Calculated properties

Calculations on Al2LuLaO6 (I-42m, tetragonal) with GGA-PBEsol yield a hole mass (harmonic mean over directions) of 1.047 m_e.